With r²SCAN, we obtain for CoHoSi₂ (Cmcm, No. 63) a holmium phonon band centre of 106 1/cm, a cobalt phonon band centre of 216 1/cm and a silicon phonon band centre of 292 1/cm. With r2SCAN+U, we obtain for YFeO4 (I41/amd) an yttrium phonon band centre of 177 1/cm, an iron phonon band centre of 346 1/cm and an oxygen phonon band centre of 396 1/cm. Calculations on SrCuAs (P63/mmc) with r²SCAN yield a phonon band centre of 133 1/cm, an equivalent Debye temperature for the first phonon frequency moment of 256 K, a width of the widest forbidden frequency range between phonon bands of 0 1/cm, a zero-point vibrational energy of 24.8 meV per atom and a specific heat at constant volume at 298 K of 0.319 J g⁻¹ K⁻¹. Calculations on BaGe₆N₈ (Imm2, No. 44) with r²SCAN yield a barium phonon band centre of 76 1/cm, a germanium phonon band centre of 277 1/cm and a nitrogen phonon band centre of 575 1/cm.